- Si3N4 layer on the (001) surface of silicon, N dangling bond (backed by two Si) (charge -1; 0.3 Å into the amorphous Si3N4 from the interface; nearest its centre are N at 0.0 Å, Si at 1.6 Å and Si at 1.6 Å) in a stack: PBEsol on HSE06 geometries (remark: atoms' shifts narrowly missed their lab check; one small model of the interface) defect-induced chemical shift of the nitrogen 1s binding energy (initial state, one atom, lower-valued of 2 environments at 3.4 Å from the defect centre) -0.52 eV, initial-state contribution to the defect-induced N 1s binding-energy shift ΔE_B of an individual atom 3.4 Å from the defect center (algebraically higher of 2 distinct shifts at that distance) -0.33 eV, defect-induced Si 2p BE shift without final-state effects (mean of 2 atoms 3.4 Å from the defect center) -0.40 eV, initial-state shift in the 1s binding energy of one nitrogen atom caused by the defect centered 3.7 Å away -0.37 eV
- metal-insulator-metal stack of monoclinic (010) HfO2 with (001) TiN electrodes, Ti vacancy (in the electrode's outer plane; nearest its centre are N at 2.1 Å, N at 2.2 Å and N at 2.2 Å) in a stack: PBEsol on r²SCAN geometries (remark: atoms' shifts narrowly missed their lab check; one small model of the interface; the stack has a lower, rebuilt form) initial-state shift in the 1s binding energy of one nitrogen atom caused by the defect centered 2.1 Å away -0.52 eV, defect-induced chemical shift of the nitrogen 1s binding energy (initial state, one atom, lower-valued of 2 environments at 2.2 Å from the defect centre) -0.61 eV, initial-state contribution to the defect-induced N 1s binding-energy shift ΔE_B of an individual atom 2.2 Å from the defect center (algebraically higher of 2 distinct shifts at that distance) -0.51 eV, initial-state shift in the 1s binding energy of one nitrogen atom caused by the defect centered 2.3 Å away -0.60 eV, initial-state shift in the 1s binding energy of one nitrogen atom caused by the defect centered 2.4 Å away -0.43 eV, initial-state shift in the 2p binding energy of one titanium atom caused by the defect centered 2.7 Å away 0.15 eV
- SiO2 over Si3N4 (model #2), N dangling bond (backed by two Si) (charge 0; spin moment 1 μB; 1.2 Å into the amorphous Si3N4 from the interface; nearest its centre are N at 0.0 Å, Si at 1.7 Å and Si at 1.8 Å) in a stack: PBEsol on HSE06 geometries (remark: atoms' shifts narrowly missed their lab check; one small model of the interface) initial-state shift in the 1s binding energy of one nitrogen atom caused by the defect centered 3.2 Å away 0.06 eV, initial-state shift in the 1s binding energy of one oxygen atom caused by the defect centered 3.4 Å away -0.19 eV, initial-state shift in the 1s binding energy of one nitrogen atom caused by the defect centered 3.7 Å away -0.20 eV, initial-state shift in the 2p binding energy of one silicon atom caused by the defect centered 3.8 Å away -0.13 eV, initial-state shift in the 1s binding energy of one oxygen atom caused by the defect centered 3.9 Å away -0.12 eV, initial-state shift in the 2p binding energy of one silicon atom caused by the defect centered 4.1 Å away 0.07 eV
- pseudomorphic Al0.25Ga0.75N on GaN(0001), interstitial H (charge +1; 4.9 Å into the Al0.25Ga0.75N from the interface at the N face (000-1) of GaN; nearest its centre are H at 0.0 Å, N at 1.0 Å and Ga at 1.9 Å) in a stack: PBEsol on HSE06 geometries (remark: atoms' shifts narrowly missed their lab check; one small model of the interface; the alloy is an ordered stand-in) defect-induced N 1s BE shift without final-state effects (mean of 3 atoms 3.3 Å from the defect center) 0.32 eV, defect-induced Ga 2p BE shift without final-state effects (mean of 2 atoms 3.4 Å from the defect center) 0.33 eV
- Al0.25Ga0.75N/Si3N4 heterostructure formed on the polar surfaces of Al0.25Ga0.75N, N vacancy (charge -1; 1.8 Å into the amorphous Si3N4 from the interface at the N face (000-1) of Al0.25Ga0.75N; nearest its centre are Si at 1.8 Å, Si at 1.9 Å and N at 2.6 Å) in a stack: PBEsol on HSE06 geometries (remark: atoms' shifts narrowly missed their lab check; one small model of the interface) initial-state shift in the 1s binding energy of one nitrogen atom caused by the defect centered 2.9 Å away -0.56 eV, initial-state shift in the 1s binding energy of one nitrogen atom caused by the defect centered 3.0 Å away -2.34 eV, defect-induced chemical shift of the nitrogen 1s binding energy (initial state, one atom, lower-valued of 2 environments at 3.1 Å from the defect centre) -0.50 eV, initial-state contribution to the defect-induced N 1s binding-energy shift ΔE_B of an individual atom 3.1 Å from the defect center (algebraically higher of 2 distinct shifts at that distance) -0.13 eV, initial-state shift in the 2p binding energy of one gallium atom caused by the defect centered 3.2 Å away -0.09 eV, initial-state shift in the 1s binding energy of one nitrogen atom caused by the defect centered 3.2 Å away -0.65 eV
- SiO2 on the polar faces of GaN, interstitial H (charge +1; 4.7 Å into the GaN from the interface at the Ga face (0001) of GaN; nearest its centre are H at 0.0 Å, N at 1.0 Å and Ga at 2.0 Å) in a stack: PBEsol on HSE06 geometries (remark: atoms' shifts narrowly missed their lab check; one small model of the interface) initial-state shift in the 1s binding energy of one nitrogen atom caused by the defect centered 1.0 Å away 0.75 eV, initial-state shift in the 2p binding energy of one gallium atom caused by the defect centered 2.0 Å away 1.12 eV, initial-state shift in the 2p binding energy of one gallium atom caused by the defect centered 2.2 Å away 0.39 eV, initial-state shift in the 1s binding energy of one nitrogen atom caused by the defect centered 2.4 Å away 0.59 eV, initial-state shift in the 2p binding energy of one gallium atom caused by the defect centered 2.5 Å away 0.38 eV, initial-state shift in the 2p binding energy of one gallium atom caused by the defect centered 2.6 Å away 0.39 eV